Relaxed structures from a DFT study of an O vacancy near the interface of Al2O3 on In-terminated InP(001)

They can include metastable forms and reference structures, such as a clean host or a free molecule. Learned potentials proposed many of the starting structures, and made any amorphous part.

A periodic cell (Al58H2In56O97P48, charge +2), relaxed in HSE06:
261
Lattice="11.8136 0 0 0 11.8136 0 0.3338 0.4991 31.6408" pbc="T T T"
In 0.487 0.096 0.045
In 8.968 3.079 0.126
O 7.886 10.838 0.143
In 11.365 6.519 0.226
In 2.799 3.246 0.301
In 6.055 0.055 0.435
In 2.883 9.115 0.991
In 8.887 9.261 1.037
P 4.506 4.767 1.537
P 10.291 4.686 1.637
P 7.408 1.803 1.676
P 1.497 1.683 1.83
P 7.277 7.484 1.767
P 1.317 7.455 1.868
P 10.642 10.821 1.861
P 4.513 10.653 2.005
In 5.901 3.303 3.141
In 8.961 0.368 3.212
In 11.82 3.233 3.172
In 3.04 6.09 3.214
In 8.836 6.096 3.249
In 2.963 0.35 3.398
In 5.943 9.026 3.367
In 0.047 9.166 3.355
P 4.534 1.815 4.723
P 10.362 1.833 4.739
P 1.527 4.656 4.676
P 7.372 4.668 4.732
P 10.337 7.621 4.693
P 7.49 10.61 4.655
P 4.397 7.612 4.765
P 1.549 10.603 4.813
In 6.002 0.276 6.166
In 11.84 0.312 6.198
In 3.006 3.233 6.209
In 8.881 3.252 6.238
In 5.94 6.172 6.22
In 11.877 6.18 6.16
In 8.915 9.136 6.194
In 3.002 9.135 6.285
P 7.434 1.748 7.693
P 1.528 1.763 7.672
P 4.468 4.708 7.688
P 10.393 4.734 7.664
P 1.498 7.654 7.693
P 7.423 7.676 7.66
P 4.512 10.641 7.671
P 10.384 10.624 7.66
In 3.015 0.296 9.15
In 11.869 3.253 9.143
In 8.926 6.221 9.14
In 8.933 0.284 9.16
In 5.96 3.245 9.16
In 3.004 6.195 9.154
In 5.968 9.157 9.155
In 11.851 9.165 9.162
P 4.478 1.783 10.633
P 10.413 1.771 10.628
P 1.517 4.742 10.622
P 7.451 4.741 10.612
P 4.495 7.662 10.616
P 10.381 7.691 10.642
P 1.523 10.649 10.63
P 7.455 10.623 10.622
In 6.005 0.323 12.069
In 11.885 0.32 12.142
In 3.005 3.288 12.084
In 8.945 3.276 12.077
In 5.999 6.222 12.111
In 11.877 6.224 12.108
In 2.989 9.127 12.058
In 8.897 9.149 12.128
P 7.462 1.826 13.548
P 4.521 10.596 13.459
P 1.536 1.869 13.609
P 4.507 4.738 13.572
P 10.385 4.768 13.587
P 1.523 7.704 13.598
P 10.373 10.639 13.58
P 7.453 7.667 13.651
In 3.109 0.308 14.868
In 8.908 0.335 15.018
In 5.971 3.259 15.048
In 3.048 6.234 15.011
In 5.972 9.232 15.033
In 11.835 3.349 15.099
In 11.745 9.09 15.083
In 8.99 6.232 15.156
P 1.503 10.769 16.277
P 4.721 1.518 16.445
P 10.366 1.827 16.528
P 4.507 7.705 16.547
P 7.427 10.715 16.512
P 7.453 4.662 16.617
P 1.677 4.751 16.598
P 10.586 7.483 16.703
In 3.057 2.887 17.632
In 8.916 9.019 17.707
In 2.873 9.216 17.682
In 0.274 0.544 17.837
In 6.244 6.433 17.935
In 8.851 3.084 18.129
In 6.224 0.314 18.354
In 1.244 6.195 18.633
O 7.26 8.066 18.619
O 1.271 8.252 18.631
O 1.518 1.96 18.803
O 7.96 1.355 19.112
O 4.144 3.588 19.238
H 9.597 4.016 19.38
O 11.478 11.139 19.39
O 8.402 10.239 19.495
O 2.557 10.276 19.492
O 4.535 0.827 19.701
Al 0.69 9.632 19.672
O 10.772 8.863 19.85
O 5.495 10.197 19.797
O 5.749 5.967 19.945
Al 6.975 9.245 19.911
O 2.972 6.347 19.955
O 0.785 4.499 20.069
Al 4.224 5.086 20.175
Al 1.142 2.758 20.31
Al 9.956 10.518 20.29
Al 3.976 11.023 20.26
Al 4.685 2.42 20.645
Al 8.092 1.424 20.891
O 6.479 2.54 20.905
O 11.485 2.221 21.094
O 0.603 7.108 21.264
O 7.105 8.201 21.402
O 9.775 12.125 21.401
Al 0.535 5.397 21.536
Al 6.106 6.699 21.522
Al 11.057 8.377 21.526
O 0.601 9.681 21.532
O 2.425 2.506 21.586
O 4.419 4.042 21.592
Al 2.58 7.046 21.59
O 8.737 2.973 21.741
O 9.593 9.71 21.875
O 3.211 11.037 21.948
O 7.395 12.006 22.023
Al 10.414 3.182 22.136
O 4.565 1.384 22.228
Al 7.077 3.624 22.159
O 4.423 6.788 22.15
Al 11.3 0.748 22.307
O 2.139 5.435 22.322
O 10.913 4.847 22.389
O 6.874 5.375 22.498
Al 2.933 0.904 22.602
O 9.927 7.401 22.591
Al 1.945 9.958 22.603
Al 3.008 3.882 22.713
Al 8.439 8.536 22.679
O 1.175 0.652 22.805
Al 6.085 0.975 22.868
O 2.552 8.303 22.907
Al 9.045 11.276 23.043
O 10.997 2.196 23.502
O 6.674 2.591 23.533
Al 10.173 5.979 23.611
O 10.846 11.393 23.697
Al 3.972 6.261 23.8
O 1.497 3.691 23.896
O 8.345 9.894 23.929
O 7.592 7.572 23.956
Al 1.092 1.982 24.094
O 4.061 4.501 24.065
O 8.826 0.968 24.165
Al 7.151 5.916 24.24
O 1.491 9.989 24.328
O 2.885 1.407 24.416
O 8.867 5.091 24.379
O 11.578 6.317 24.631
O 6.163 12.177 24.574
O 2.458 6.475 24.727
Al 7.372 1.632 24.826
Al 1.201 5.217 24.816
O 5.335 6.692 24.791
Al 2.179 8.32 24.842
Al 11.858 10.707 25.034
Al 10.247 1.501 25.144
Al 7.972 8.806 25.281
O 6.753 4.669 25.449
O 12.073 1.24 25.453
Al 5.027 4.398 25.512
O 6.173 9.446 25.495
O 10.723 9.497 25.636
O 9.264 7.48 25.809
O 10.26 3.28 25.949
Al 8.52 4.067 25.897
Al 11.157 7.7 25.921
Al 3.707 1.326 26.033
Al 5.24 8.051 25.978
O 3.525 8.504 26.029
Al 6.019 11.127 26.02
O 7.889 2.418 26.241
O 4.7 2.824 26.255
O 1.073 8.135 26.267
O 1.181 4.386 26.44
O 9.689 12.159 26.57
O 4.508 11.706 26.678
O 8.26 9.608 26.898
O 0.483 11.046 26.892
O 4.259 5.244 26.971
Al 9.831 10.376 26.964
Al 0.79 0.931 27.094
Al 11.478 3.622 27.192
O 6.429 7.394 27.2
O 2.418 1.449 27.292
O 10.963 6.466 27.258
Al 9.198 6.58 27.31
O 6.883 11.995 27.37
Al 2.546 4.906 27.545
O 8.593 4.959 27.458
Al 2.476 8.04 27.537
Al 8.316 1.243 27.659
O 11.517 1.997 27.973
Al 4.814 3.435 27.999
O 1.841 6.4 28.135
Al 5.418 6.282 28.216
O 4.051 7.54 28.347
Al 7.427 8.78 28.287
O 10.649 9.492 28.364
Al 0.37 10.292 28.5
Al 5.349 11.914 28.548
O 3.125 3.651 28.598
O 6.056 4.593 28.573
Al 11.994 6.146 28.623
O 5.859 9.689 28.572
O 4.88 1.866 28.699
O 8.702 7.452 28.694
O 1.899 9.414 28.701
O 8.367 2.619 28.799
O 11.781 4.39 28.793
Al 7.783 4.221 28.924
Al 3.082 1.718 29.023
O 9.188 12.111 29.072
O 3.606 11.755 29.287
Al 10.681 1.186 29.361
Al 4.972 8.506 29.5
O 11.889 11.688 29.563
Al 9.866 8.446 29.67
O 8.315 9.539 29.696
O 11.343 7.146 29.827
O 5.965 7.073 29.855
Al 2.839 10.36 29.918
O 6.407 11.919 30.038
O 1.692 1.991 30.123
Al 8.025 11.204 30.054
Al 0.609 3.412 30.196
O 8.033 4.841 30.593
O 10.895 2.443 30.661
O 3.959 9.222 30.673
H 4.271 2.763 31.018
O 1.377 4.619 31.167
O 10.278 8.583 31.393
O 1.967 10.742 31.375
In 6.717 6.253 31.62

A periodic cell (Al58H2In56O97P48, charge +1, net moment 1 μB), relaxed in HSE06:
261
Lattice="11.8136 0 0 0 11.8136 0 0.3338 0.4991 31.6408" pbc="T T T"
In 6.465 5.674 0.029
In 0.502 0.098 0.089
O 7.895 10.805 0.097
In 9.004 3.043 0.184
In 2.755 3.301 0.242
In 11.491 6.311 0.199
In 6.092 0.013 0.417
In 8.934 9.211 0.923
In 2.943 9.091 1.02
P 4.519 4.739 1.555
P 7.412 1.763 1.702
P 10.295 4.649 1.711
P 1.533 1.707 1.82
P 7.319 7.475 1.774
P 1.358 7.419 1.858
P 10.636 10.774 1.874
P 4.559 10.649 2.037
In 5.901 3.268 3.146
In 8.966 0.316 3.213
In 11.833 3.203 3.193
In 3.068 6.078 3.217
In 8.851 6.099 3.265
In 0.049 9.12 3.329
In 2.981 0.344 3.38
In 5.981 8.999 3.363
P 4.529 1.8 4.742
P 10.359 1.8 4.742
P 1.538 4.648 4.685
P 7.371 4.656 4.732
P 10.351 7.606 4.715
P 7.491 10.592 4.681
P 4.413 7.607 4.77
P 1.549 10.588 4.785
In 5.994 0.257 6.164
In 11.841 0.285 6.177
In 3 3.222 6.208
In 8.878 3.236 6.22
In 0.069 6.16 6.158
In 5.939 6.156 6.212
In 8.92 9.122 6.194
In 2.999 9.129 6.259
P 7.421 1.744 7.687
P 1.508 1.752 7.664
P 4.455 4.705 7.686
P 10.379 4.722 7.657
P 1.492 7.654 7.683
P 7.412 7.669 7.658
P 4.493 10.633 7.67
P 10.376 10.622 7.659
In 2.99 0.287 9.132
In 8.917 0.282 9.144
In 5.943 3.239 9.141
In 11.849 3.242 9.127
In 2.985 6.19 9.137
In 8.91 6.212 9.121
In 5.948 9.147 9.14
In 11.834 9.156 9.14
P 4.444 1.785 10.609
P 10.381 1.778 10.621
P 1.487 4.744 10.607
P 7.422 4.747 10.595
P 4.462 7.662 10.605
P 10.357 7.691 10.623
P 7.429 10.624 10.605
P 1.483 10.652 10.614
In 5.969 0.328 12.033
In 2.938 9.124 12.026
In 11.844 0.32 12.124
In 2.97 3.283 12.059
In 8.911 3.291 12.057
In 5.963 6.22 12.087
In 11.845 6.229 12.087
In 8.87 9.149 12.1
P 4.461 10.609 13.407
P 7.408 1.847 13.51
P 4.468 4.735 13.546
P 1.49 1.873 13.585
P 10.34 4.793 13.569
P 1.476 7.716 13.586
P 7.413 7.677 13.617
P 10.325 10.647 13.566
In 3.069 0.317 14.834
In 8.833 0.346 14.974
In 5.923 3.26 15.033
In 2.999 6.225 14.973
In 5.91 9.243 14.963
In 11.788 3.362 15.065
In 8.934 6.248 15.139
In 11.695 9.101 15.072
P 1.472 10.784 16.261
P 4.654 1.526 16.425
P 7.24 10.824 16.448
P 10.279 1.852 16.467
P 4.507 7.674 16.484
P 7.406 4.668 16.589
P 1.621 4.762 16.554
P 10.47 7.556 16.702
In 8.725 9.123 17.505
In 3.011 2.917 17.602
In 2.885 9.183 17.576
In 0.217 0.629 17.752
In 6.237 6.443 17.933
In 8.775 3.077 18.116
In 6.051 0.361 18.42
O 1.202 8.2 18.409
In 1.195 6.141 18.634
O 7.2 8.105 18.576
O 1.418 2.049 18.733
O 7.796 1.415 19.097
O 4.22 3.463 19.188
O 11.472 11.128 19.233
H 9.573 4.026 19.313
Al 0.695 9.638 19.352
O 8.479 10.186 19.363
O 2.474 10.166 19.481
O 4.292 0.704 19.721
O 3.042 6.145 19.806
O 5.502 10.208 19.805
O 5.794 5.937 19.937
Al 7.016 9.259 19.916
O 0.674 4.599 20.034
Al 4.339 4.947 20.091
Al 1.092 2.874 20.246
O 11.07 9.06 20.209
Al 9.944 10.57 20.298
Al 3.9 10.875 20.319
Al 4.354 2.269 20.706
Al 8.025 1.431 20.891
O 6.24 2.201 21.055
O 11.42 2.403 21.053
O 0.656 7.057 21.134
O 9.748 0.436 21.199
O 2.541 2.858 21.278
Al 2.722 6.97 21.362
O 7.067 8.211 21.4
Al 6.05 6.728 21.54
O 4.672 4.004 21.587
Al 0.543 5.386 21.593
O 8.537 3.051 21.653
Al 11.215 8.22 21.706
O 9.283 9.855 21.794
O 3.197 10.661 22.039
O 7.377 11.98 22.036
Al 10.23 3.294 22.113
Al 6.656 3.654 22.093
O 4.376 6.867 22.134
Al 11.253 0.933 22.19
O 4.296 1.177 22.306
O 10.868 4.923 22.413
O 2.174 5.528 22.352
O 6.828 5.423 22.498
O 1.205 0.84 22.649
O 9.901 7.456 22.621
Al 5.989 1.043 22.731
Al 3.082 3.966 22.672
Al 8.393 8.595 22.704
O 0.429 9.218 22.717
Al 2.228 9.333 22.765
Al 2.89 0.371 22.989
Al 8.928 11.319 22.969
O 10.905 2.27 23.436
O 10.805 11.455 23.386
O 6.511 2.622 23.52
Al 10.167 6.062 23.707
O 1.564 3.656 23.82
O 2.836 8.043 23.839
O 4.157 4.637 23.933
Al 3.758 6.451 23.987
O 7.604 7.621 24.012
O 8.438 9.929 23.995
O 8.793 1.012 24.096
Al 1.106 1.98 24.083
Al 11.815 10.261 24.123
Al 7.147 5.951 24.221
O 8.868 5.128 24.396
O 1.83 10.3 24.381
O 2.803 1.243 24.55
O 6.124 12.171 24.506
O 11.686 6.331 24.605
Al 7.309 1.653 24.745
O 5.276 6.779 24.845
Al 1.135 5.054 24.907
Al 10.209 1.542 25.113
Al 2.382 8.883 25.344
Al 8.116 8.858 25.345
O 12.014 1.343 25.428
Al 5.018 4.495 25.449
O 6.749 4.706 25.415
O 2.581 5.882 25.406
O 10.984 9.491 25.456
O 6.304 9.484 25.607
O 9.428 7.489 25.748
Al 8.47 4.067 25.885
Al 11.342 7.711 25.934
O 10.172 3.259 25.96
Al 6.053 11.185 26.007
Al 3.684 1.355 26.107
Al 5.371 8.078 26.078
O 7.802 2.419 26.19
O 4.604 2.906 26.169
O 1.215 8.237 26.449
O 3.706 8.639 26.434
O 0.996 4.223 26.474
O 9.68 12.2 26.487
O 4.543 11.747 26.702
O 8.557 9.62 26.932
Al 10.216 10.45 26.926
Al 0.706 0.915 27.034
O 4.472 5.27 27.044
Al 2.59 5.016 27.178
O 11.071 6.468 27.23
O 2.354 1.38 27.306
Al 11.357 3.536 27.257
Al 9.306 6.575 27.261
O 6.529 7.38 27.264
O 12.028 11.113 27.263
O 8.624 4.979 27.433
O 6.898 12.019 27.372
Al 8.381 1.223 27.58
Al 2.574 8.002 27.828
Al 4.79 3.577 27.933
O 11.484 1.937 28.049
O 1.898 6.343 28.148
Al 5.533 6.268 28.313
Al 7.624 8.783 28.291
O 3.049 3.719 28.378
O 10.787 9.369 28.435
Al 5.37 12.082 28.524
O 4.856 1.99 28.622
Al 12.056 6.062 28.604
O 4.125 7.46 28.617
O 6.062 9.618 28.648
O 8.522 2.615 28.726
O 6.137 4.565 28.666
O 8.823 7.407 28.678
O 11.637 4.362 28.835
Al 0.381 10.312 28.803
Al 7.868 4.195 28.921
O 1.969 9.458 28.891
Al 3.041 1.848 28.954
O 9.19 12.066 29.024
O 3.667 11.866 29.306
Al 10.627 1.172 29.437
Al 5.155 8.497 29.61
Al 9.988 8.35 29.695
O 11.443 7.055 29.837
O 8.454 9.483 29.773
O 11.762 11.662 29.916
O 6.129 7.048 29.95
Al 3.006 10.447 29.986
Al 8.027 11.152 29.991
O 6.435 11.975 30.008
O 1.703 2.077 30.134
Al 0.552 3.432 30.193
O 8.114 4.779 30.624
O 10.877 2.444 30.734
O 4.152 9.325 30.74
H 4.237 2.989 30.846
O 1.274 4.684 31.19
O 10.377 8.439 31.437
O 2.113 10.82 31.439

A periodic cell (Al58H2In56O97P48, charge +1, net moment 1 μB), relaxed in HSE06:
261
Lattice="11.8136 0 0 0 11.8136 0 0.3338 0.4991 31.6408" pbc="T T T"
In 6.437 5.71 0.022
In 0.502 0.134 0.078
O 7.893 10.839 0.102
In 8.981 3.07 0.168
In 2.744 3.327 0.245
In 11.49 6.319 0.176
In 6.082 0.025 0.44
In 8.921 9.228 0.911
In 2.929 9.094 0.992
P 4.525 4.737 1.575
P 7.423 1.766 1.714
P 10.296 4.651 1.706
P 1.544 1.706 1.824
P 7.325 7.476 1.779
P 1.363 7.412 1.851
P 10.645 10.767 1.873
P 4.556 10.625 2.043
In 8.972 0.296 3.216
In 11.824 3.187 3.191
In 5.905 3.256 3.159
In 3.065 6.066 3.224
In 8.851 6.082 3.266
In 0.048 9.1 3.327
In 2.979 0.318 3.386
In 5.978 8.974 3.373
P 1.551 4.607 4.689
P 10.369 7.565 4.726
P 7.507 10.552 4.69
P 4.543 1.759 4.751
P 10.379 1.759 4.758
P 7.39 4.623 4.751
P 4.43 7.565 4.791
P 1.56 10.546 4.801
In 6.004 0.203 6.172
In 11.849 0.231 6.2
In 3.007 3.169 6.217
In 8.889 3.181 6.235
In 0.079 6.1 6.168
In 5.949 6.104 6.236
In 8.93 9.068 6.204
In 3.009 9.075 6.276
P 1.535 1.683 7.689
P 7.445 1.667 7.704
P 4.475 4.629 7.711
P 10.409 4.646 7.681
P 1.522 7.569 7.699
P 7.441 7.6 7.686
P 10.396 10.542 7.686
P 4.524 10.558 7.691
In 3.016 0.202 9.149
In 8.936 6.125 9.142
In 8.922 0.188 9.169
In 5.959 3.146 9.16
In 11.867 3.154 9.159
In 3.002 6.099 9.171
In 5.974 9.067 9.172
In 11.855 9.051 9.152
P 4.487 1.671 10.642
P 10.413 1.654 10.647
P 7.461 4.636 10.61
P 4.501 7.561 10.638
P 1.524 10.529 10.617
P 1.516 4.638 10.656
P 10.4 7.576 10.661
P 7.456 10.524 10.666
In 5.984 0.214 12.108
In 2.991 3.142 12.089
In 8.932 3.159 12.071
In 6.006 6.101 12.104
In 2.982 9.025 12.056
In 8.919 9.032 12.135
In 11.868 11.969 12.127
In 11.868 6.106 12.15
P 4.518 4.594 13.547
P 4.472 10.49 13.497
P 1.528 1.663 13.584
P 7.472 1.712 13.571
P 10.394 4.594 13.611
P 7.473 7.544 13.645
P 1.524 7.615 13.632
P 10.38 10.498 13.637
In 3.07 6.1 14.964
In 5.981 9.12 14.998
In 3.03 11.955 14.96
In 5.954 3.125 15.058
In 11.813 3.068 15.078
In 8.928 6.017 15.126
In 8.907 12.032 15.056
In 11.812 9.018 15.161
P 1.665 4.524 16.393
P 4.667 1.402 16.455
P 4.585 7.533 16.479
P 1.466 10.674 16.536
P 7.303 10.694 16.495
P 10.384 1.599 16.636
P 7.416 4.542 16.627
P 10.467 7.378 16.695
In 3.062 2.832 17.65
In 2.918 8.941 17.627
In 8.831 9.053 17.603
In 6.321 6.386 17.97
In 8.803 2.942 18.128
In 0.496 5.92 18.084
In 0.275 0.462 18.213
O 1.336 7.77 18.346
In 6.013 0.296 18.466
O 7.271 8.07 18.619
O 1.43 2.106 18.771
O 7.723 1.386 19.138
O 4.347 3.348 19.18
H 9.611 4 19.234
O 8.531 10.226 19.394
O 2.58 9.698 19.628
O 3.324 6.095 19.746
O 4.194 0.615 19.761
Al 0.996 8.668 19.791
O 5.537 10.202 19.788
O 0.603 4.746 19.873
Al 7.06 9.277 19.909
O 11.167 9.292 19.93
Al 4.5 4.859 20.032
O 6.002 5.828 19.978
O 11.5 11.761 20.13
Al 1.053 3.03 20.215
Al 9.989 10.724 20.33
Al 3.889 10.761 20.349
Al 4.31 2.232 20.734
O 0.334 7.302 20.9
Al 7.907 1.458 20.951
O 11.363 2.523 20.975
O 6.187 2.203 21.098
O 2.515 3.002 21.217
Al 3.047 6.902 21.234
O 9.48 0.516 21.318
Al 0.469 5.635 21.39
O 7.12 8.256 21.393
Al 6.157 6.732 21.54
O 4.686 4.035 21.604
Al 10.904 8.511 21.599
O 8.479 3.113 21.667
O 9.51 9.711 21.72
Al 11.321 0.852 21.795
O 3.167 10.66 22.041
Al 10.214 3.337 22.097
Al 6.635 3.698 22.11
O 7.25 11.98 22.116
O 2.103 5.684 22.174
O 4.516 6.977 22.18
O 4.225 1.211 22.327
O 10.88 5.006 22.302
O 6.866 5.461 22.549
O 1.196 0.936 22.552
Al 3.027 4.1 22.613
O 9.836 7.472 22.605
O 0.368 9.277 22.607
Al 8.393 8.637 22.709
Al 2.151 9.36 22.733
Al 5.904 1.09 22.803
Al 2.817 0.39 23.002
Al 8.904 11.53 22.998
O 10.795 11.552 23.242
O 10.925 2.382 23.422
O 6.441 2.691 23.551
Al 10.195 6.081 23.629
O 1.561 3.764 23.769
O 2.815 8.119 23.803
Al 0.966 2.088 23.949
O 4.109 4.769 23.899
O 8.455 10.028 23.903
Al 3.773 6.575 24.033
O 7.578 7.727 24.029
Al 11.755 10.346 24.023
O 8.761 1.152 24.122
Al 7.17 6.042 24.247
O 1.766 10.361 24.307
O 8.889 5.229 24.418
O 2.744 1.272 24.543
O 6.09 0.452 24.569
O 11.669 6.403 24.575
Al 7.264 1.761 24.785
Al 1.125 5.139 24.88
O 5.279 6.884 24.88
Al 10.216 1.668 25.082
Al 2.35 8.977 25.305
Al 8.12 8.984 25.32
O 12.004 1.433 25.387
Al 5.005 4.544 25.403
O 6.74 4.778 25.403
O 2.558 5.99 25.395
O 10.963 9.595 25.395
O 6.313 9.588 25.61
O 9.408 7.619 25.765
Al 8.471 4.156 25.892
Al 11.312 7.797 25.894
O 10.163 3.351 25.964
Al 3.646 1.411 26.072
O 4.582 2.964 26.136
Al 5.373 8.186 26.095
Al 6.036 11.273 26.053
O 7.78 2.522 26.223
O 0.994 4.308 26.45
O 1.189 8.33 26.414
O 3.687 8.752 26.388
O 9.678 0.489 26.468
O 4.523 11.829 26.734
O 8.556 9.746 26.911
Al 10.223 10.551 26.894
Al 0.701 1.001 26.985
O 4.466 5.328 27.006
Al 11.365 3.618 27.245
Al 2.584 5.098 27.154
O 11.061 6.543 27.197
Al 9.297 6.663 27.246
O 12.019 11.199 27.234
O 2.343 1.451 27.303
O 6.543 7.464 27.26
O 8.612 5.069 27.435
O 6.891 12.115 27.399
Al 8.386 1.31 27.581
Al 2.567 8.091 27.784
Al 4.777 3.651 27.9
O 11.493 2.016 28.03
O 1.899 6.433 28.12
Al 5.535 6.332 28.278
Al 7.644 8.875 28.272
O 3.038 3.8 28.359
O 10.794 9.442 28.411
O 4.137 7.548 28.545
Al 5.36 12.184 28.543
O 4.847 2.082 28.628
O 6.131 4.633 28.636
Al 12.056 6.147 28.565
O 6.076 9.685 28.642
O 8.54 2.696 28.736
O 8.827 7.492 28.669
O 11.65 4.444 28.824
Al 0.386 10.39 28.768
Al 3.028 1.93 28.941
Al 7.859 4.267 28.912
O 1.975 9.543 28.855
O 9.194 12.145 29.021
O 3.665 11.953 29.329
Al 10.639 1.247 29.415
Al 5.157 8.555 29.581
Al 10.003 8.42 29.68
O 11.463 7.129 29.816
O 8.473 9.565 29.759
O 6.09 7.087 29.948
O 11.771 11.731 29.896
Al 3.006 10.514 29.971
Al 8.033 11.228 29.989
O 6.434 12.046 30.023
O 1.703 2.156 30.136
Al 0.547 3.505 30.185
O 8.093 4.827 30.627
O 10.878 2.509 30.72
O 4.144 9.374 30.71
H 4.237 3.059 30.837
O 1.266 4.741 31.209
O 10.364 8.457 31.431
O 2.105 10.848 31.431
